DFT (r2SCAN) gives Co3Pt2Fe3 (space group R-3m) a lattice constant a of 4.162 Å, a lattice constant c of 20.42 Å, a density of 11.95 g/cm³ and a mean distance to the nearest neighbour of 2.530 Å.